Simulation summary

zinc-blende GaSb (F-43m), B migration by the interstitial mechanism, path: the lowest for long-range travel, charge +1 by DFT-r2SCAN (remark: a rival form or path lies close; not checked against measurements) → migration barrier at a hydrostatic volumetric strain of -1.5% 0.808 eV, migration barrier at a hydrostatic volumetric strain of +1.5% 0.703 eV, lowest migration barrier over all orientations under -2% biaxial strain in the (001) plane 0.741 eV, lowest migration barrier over all orientations under +2% biaxial strain in the (001) plane 0.621 eV, E_m under [110] uniaxial stress at -1% strain (most favourable orientation) 0.797 eV, E_m under [110] uniaxial stress at +1% strain (most favourable orientation) 0.737 eV
wurtzite GaN (P63mc), B on Ga's site next to interstitial Be, charge +1, spin 1/2, about Cs symmetry, nucleus: Ga with 4 N at 1.93 to 1.95 Å, 4.81 Å from the atom with the most spin, mean of 2 alike by DFT-HSE06 (remark: this charge is never the stable one; the isotropic part lacks core polarization) → ⁶⁹Ga A-tensor eigenvalue of least magnitude 44.5 MHz, gallium-69 hyperfine parameter along the principal axis of second-strongest coupling 44.5 MHz, gallium-69 hyperfine parameter along the principal axis of strongest coupling 51.1 MHz
A-La2O3, Hf_La–Y_La complex, charge 0, spin 1/2, about C1 symmetry, nucleus: Hf with 6 O at 2.10 to 2.16 Å, part of the defect, 3.78 Å from the atom with the most spin by r2SCAN on HSE06 geometries → N↑ − N↓ in the atom's Voronoi cell 0.003 electrons
ordered Mg0.25Zn0.75Se (P-43m), Sr_Mg center, ordered alloy by DD-RSH-CAM (remark: a further charge may be stable) → most positive stable charge state 2 e, lower limit of the stable charge states 0.00 e
tetragonal P42/nmc HfO2 co-doped with Y on 3.12% of cation sites and H on 1.56% of anion sites, zero stress, one Hf31YO63H special quasirandom structure (SQS) by DFT-PBEsol (remark: not checked against measurements) → shortest pseudocubic lattice parameter 5.052 Å, median of the three pseudocubic lattice parameters 5.052 Å, longest pseudocubic lattice constant 5.169 Å
amorphous gallium zinc oxide with an atomic Ga:Zn ratio of 1:1, Ga atom (bonded to 4 O; 3.07 Å from the defect) at an O vacancy holding two H (charge 0; as two H on metals; the missing O was bonded to 2 Ga and 1 Zn; nearest metals Ga at 1.8 Å, Zn at 2.0 Å, Zn at 3.0 Å, Zn at 3.1 Å and Ga at 3.2 Å) by DFT-r2SCAN (remark: such values missed their lab check; a learned potential made the glass; includes a lasting rearrangement of the glass) → ⁷¹Ga quadrupole coupling constant (C_Q) 18.0 MHz, asymmetry parameter of the nuclear quadrupole interaction 0.76
monoclinic ZrO2, Ge_Zr–Ge_Zr complex, charge +1, spin 1/2, about Ci symmetry, nucleus: Zr with 7 O at 2.03 to 2.44 Å, 3.92 Å from the atom with the most spin, mean of 2 alike by PBEsol on HSE06 geometries → e²qQ/h (⁹¹Zr) -37.7 MHz, N↑ − N↓ in the atom's Voronoi cell 0.000 electrons
bare Cu(100), Cl atom (in Cl5Si2; bonded to Si; Cl-Si 2.09 Å; one of 2 alike) of reacted Si2Cl6 (split into Cl5Si2 (on Cu) and Cl (on Cu)), coverage 0.99 per nm² by r2SCAN ΔSCF on r2SCAN+rVV10 geometries (remark: its lab check passed, but had no case like this; other products may be lower) → Cl 2p3/2 BE (vs. E_F, one-point calibration to experiment) 199.06 eV
amorphous gallium zinc oxide with an atomic Ga:Zn ratio of 2:1, O atom (bonded to 3 Ga; 2.57 Å from the defect) at interstitial H (charge -1; as H on metal; nearest metals Ga at 1.5 Å, Ga at 2.5 Å, Ga at 2.8 Å, Ga at 3.0 Å and Ga at 3.1 Å) by DFT-r2SCAN (remark: not checked against measurements; a learned potential made the glass; usually not the lowest form at this charge; without the cell's charged background, about 0.2 eV higher per unit of positive charge; with the core hole its sign may differ) → initial-state contribution to the O 1s binding energy shift from the average over O atoms in the defect-free film 0.50 eV, initial-state O 1s core-level shift (CLS) from the same atom's binding energy in the pristine structure -0.04 eV
V_Si near the SiO2/Si(111) interface, 0.7 Å into the Si from interface 2, at a site bonded to 1 O + 3 Si by HISS (remark: one site in one model; a nearby site is lower; a lower state of another sort isn't counted; the defect moves or rebonds away from this site; not converged with the cell's size; the same calculation in HSE06 missed its lab check) → effective correlation energy U_eff at charge state +1 0.74 eV
MgZn7Se8 (F-43m), Be on Mg's site, an ordered alloy by DFT-r2SCAN → beryllium Bader net charge at a total defect charge of 0 1.64 e
ordered Hf0.5Zr0.5O2 (Pc), La_Hf–Ta_Hf complex, polar orthorhombic phase, Hf and Zr in alternate (001) planes, charge +1, spin 1/2, about C1 symmetry, nucleus: Hf with 7 O at 2.03 to 2.26 Å, 2.1 Å from the atom with the most spin by DFT-HSE06 (remark: a lower, rearranged state exists; the isotropic part lacks core polarization) → isotropic component of the ¹⁷⁷Hf hyperfine tensor -25.6 MHz, ¹⁷⁷Hf anisotropic hyperfine parameter b (A∥ = a + 2b) -0.90 MHz
bare GaAs(110), C atom (bonded to 3 F and C; C-F 1.34 to 1.35 Å, C-C 1.53 Å) of intact adsorbed hexafluoroacetylacetone (enol), coverage 0.74 per nm² by PBEsol ΔSCF on r2SCAN+rVV10 geometries (remark: its lab check passed, but had no case like this) → binding energy E_b of the carbon 1s level with respect to the vacuum level of the surface without adsorbates (calibrated to one measured line) 296.37 eV
amorphous multicomponent oxide with In, Ga and Zn cations in a mole ratio of 5:1:3, Zn atom (bonded to 4 O; 2.62 Å from the defect) at interstitial H (charge -1; as H on metal; nearest metals Zn at 1.7 Å, In at 1.9 Å, Zn at 2.6 Å, In at 3.2 Å and In at 3.3 Å) by DFT-r2SCAN (remark: such values missed their lab check; a learned potential made the glass; usually not the lowest form at this charge; includes a lasting rearrangement of the glass) → ⁶⁷Zn C_Q -14.0 MHz, asymmetry parameter of the nuclear quadrupole interaction 0.84
Hf (P6_3/mmc), Sn in solid solution by optB86b-vdW on r2SCAN geometries (remark: the same calculation in r2SCAN missed its lab check on differences between solutes) → equilibrium vacancy-mechanism diffusion activation energy Q, measured from its lowest-energy site 3.13 eV
parallel bilayer of GaSe-type AlS on PtS2 in AbC CaaC stacking, anion positions in capital letters, lowest plane first, strained to remove the lattice mismatch by DFT (LDA) (remark: not checked against measurements) → energy relative to AbC AbbA stacking 62.38 meV per unit cell, vertical distance between the nearest atomic planes of adjacent layers 3.655 Å, potential step (top vacuum minus bottom vacuum) 76.5 mV
single Ta_Si substitution 5.1 Å below the Si-terminated (021) surface of C49-TiSi2, axes labelled so that a < c < b by RPBE on rescaled rev-vdW-DF2 geometries (remark: the same calculation in rev-vdW-DF2 missed its lab check on pure metals; the real surface would probably be partly covered by its own adatoms) → substitutional energy of Ta at the Si site (μ_Ta and μ_Si from the pure solids) 2.15 eV
hydroxylated monoclinic HfO2(-111), with 2.3 terminal OH and 2.3 bridging OH per nm², band of the bend of OH bonded to two Hf (one mode per cell) at the reacting site after the step O-MoF5* + H2O → O-MoF4(OH)* + HF (earlier: MoF6 binds at O-H and loses F as HF), 1.3 nm² cell by rev-vdW-DF2 (remark: not checked against measurements; other bonds also changed, which the equation doesn't show; the product may have lower forms) → absolute IR intensity A per cell (E-field perpendicular to the surface) 5.8 km/mol
AlN(0001) with 0.75 F per top-layer Al atom, Cl atom (bonded to Al, and to Al of the surface; Cl-Al 2.56 Å, Cl-surface Al 2.21 Å) of intact adsorbed AlCl3, areal coverage of 1.00 per square nanometer by r2SCAN ΔSCF on r2SCAN+rVV10 geometries (remark: its lab check passed, but had no case like this; the slab has an unscreened polarization field; partly dissociated, with a bond stretched by over 18%; the slab's own field lowers the top's lines by roughly 0.55 eV against the substrate's; at best metastable, as a reacted form is lower; a bond of the surface opens) → binding energy E_b of the chlorine 2p3/2 level with respect to the vacuum level of the surface without adsorbates (calibrated to one measured line) 205.30 eV
the reaction RhF6* + H* → RhF5* + HF* on Si-terminated MnP-type RhSi(011) (axes b < a < c) precovered with 12.6 H per nm², 1.58 nm² cell by harmonic transition-state theory on RPBE//rev-vdW-DF2 (remark: it may split as it lands; the layer rearranges into a higher form than its reference, and a lower one may exist; only an estimate, as no saddle converged; may be too fast, as any rise to the separated fragments isn't counted) → lg(k_f/s⁻¹) at 200 °C, site-normalised, unit coverages -1.0, lg(k_f/s⁻¹) at 300 °C, site-normalised, unit coverages 1.6, lg(k_f/s⁻¹) at 400 °C, site-normalised, unit coverages 3.4
reaction Zr(CH3O)(MeCp)2(CH3)* → Zr(CH3O)(MeCp)2(CH2)* + H* on Al-terminated D023-ZrAl3(110) by harmonic transition-state theory on RPBE//rev-vdW-DF2 (remark: the reactant is unbound in this method, so this means little) → log10 of the forward rate constant in s⁻¹ at 200 °C 4.6, log10 of the forward rate constant in s⁻¹ at 300 °C 6.0, log10 of the forward rate constant in s⁻¹ at 400 °C 7.0
amorphous indium zinc oxide with an atomic In:Zn ratio of 1:1, O atom (bonded to 2 In and 2 Zn; 3.16 Å from the defect) at interstitial H (charge -1; as a hydroxyl; nearest metals In at 2.2 Å, Zn at 2.3 Å, Zn at 2.3 Å, Zn at 2.5 Å and Zn at 2.8 Å) by LAK on r2SCAN geometries (remark: such values missed their lab check; a learned potential made the glass; it may ionize in a larger cell; metals trap two of the electrons, and in HSE06 such forms are almost never as stable as charge +1) → C_Q (e²qQ/h) of ¹⁷O -2.14 MHz
Ru(0001) (clean), band of the bend of CH bonded to two C and Ru (mixed with the C-C stretch of CH bonded to two C and Ru; the 2nd highest in wavenumber of 7 such; 2 modes per cell) at the reacting site after the step RuCp2 → Ru(C5H5)* + C5H5*, cell area 1.0 nm² by DFT-PBEsol (remark: not checked against measurements; the product may have lower forms) → absolute IR intensity A per cell (E-field perpendicular to the surface) 0.0 km/mol
Mo (Im-3m), Sb in solid solution by PBEsol on r2SCAN geometries (remark: the same calculation in r2SCAN missed its lab check on differences between solutes) → equilibrium vacancy-mechanism diffusion activation energy Q, measured from its lowest-energy site 4.09 eV